Computed values

Calculations on H2 adsorbed on β-Si3N4(0001) with 6.0 OH and 6.0 NH per nm², carrying the product of O-H* + Ru(tmm)(CO)3 → O-Ru(CO)3(tmm·H)* (surface cell area 1.50 nm², p = 10 Pa) with transition-state theory on r2SCAN+rVV10 (remark: not checked against measurements; the slab has a lower form) yield a log₁₀ of the equilibrium fractional surface coverage of the undissociated molecule at 250 °C, reactions excluded of -7.7.
With transition-state theory on ωB97M-V//r2SCAN+rVV10, we obtain for trichloro(cyclopentadienyl)hafnium adsorbed on a full inhibitor layer of (dimethylamino)trimethylsilane (bound by SiMe3(NMe2) + H* → SiC3H9* + C2H7N; 2.8 per nm²), less one molecule per cell, on a-SiO₂ (4.1 OH/nm²) (surface cell area 1.45 nm², p = 10 Pa) (remark: not checked against measurements; one patch of a glass that a learned potential made; the slab has a lower form; with estimated vibrations) a log₁₀ of the equilibrium fractional surface coverage of the undissociated molecule at 250 °C, reactions excluded of -6.6.
Calculations on tetrakis(dimethylamido)hafnium adsorbed on a full inhibitor layer of benzaldehyde (bound by benzaldehyde → C7H5O* + ½ H2; 2.0 per nm²), less one molecule per cell, on bare W(110) (1.48 nm² cell, gas at 10 Pa) with transition-state theory on rev-vdW-DF2//r2SCAN+rVV10 (remark: not checked against measurements; with estimated vibrations) yield a log₁₀ of the equilibrium fractional surface coverage of the undissociated molecule at 250 °C, reactions excluded of -0.5.
With transition-state theory on r2SCAN+rVV10, we obtain for dicarbonyl(cyclopentadienyl)cobalt adsorbed on a full inhibitor layer of aniline (bound by aniline → C6H6N* + ½ H2; 1.9 per nm²), less one molecule per cell, on Ru(0001) (clean surface) (surface cell area 1.57 nm², p = 10 Pa) (remark: not checked against measurements; with estimated vibrations) a log₁₀ of the equilibrium fractional surface coverage of the undissociated molecule at 250 °C, reactions excluded of 0.0.